Simulation summary

* cubic NiMnFe₂ [Fm-3m]: rVV10 ΔHf 0.15 eV/atom
* cubic double perovskite BiLuBa₂O₆: HSE ΔHf -2.51 eV/atom
* tetragonal Al₃Cr [I4/mmm]: HSE ΔHf -0.18 eV/atom [expt.: Al3Cr (phase not stated): formation enthalpy = -12 kcal/mol, or -0.13 eV/atom (298 K)]
* orthorhombic PdTa₃ [Cmmm]: r²SCAN ΔHf -0.15 eV/atom
* La3RhTe2 [I4/mmm]: HSE ΔHf -1.47 eV/atom
* cubic Ti₇Ag [Fm-3m]: RPA@r2SCAN ΔHf 0.11 eV/atom
* CdHgZn3Te5 [R3m]: HSE (remark: doubtful: it includes the strain energy of another functional's geometry) ΔHf -0.52 eV/atom
* Ag6AsPTe8 [Pm]: r²SCAN ΔHf -0.01 eV/atom
* Fe5Hg [Cmmm]: GGA-PBEsol ΔHf 0.24 eV/atom
* rhombohedral UNaS₄ [R-3m]: SevenNet-l3i5 (machine-learned potential) ΔHf -0.93 eV/atom
* trigonal PtGe₂SSe₂ [P3m1]: WC (remark: doubtful: it includes the strain energy of another functional's geometry) ΔHf -0.17 eV/atom
* tetragonal Re₈V [I4/mmm]: GGA-PBEsol ΔHf 0.16 eV/atom
* orthorhombic AuBa [Pnma]: r²SCAN (remark: doubtful: it includes the strain energy of another functional's geometry) ΔHf -0.79 eV/atom
* tetragonal Mg₂Au₄Y [I4/mmm]: GGA-PBEsol ΔHf -0.70 eV/atom
* GeSn3TeSe3 [Immm]: GGA-PBEsol ΔHf -0.34 eV/atom
* orthorhombic Zn₄RhIrCa₂ [Amm2]: r2SCAN+D3(BJ)-ATM+SOC (remark: doubtful: it includes the strain energy of another functional's geometry) ΔHf -0.40 eV/atom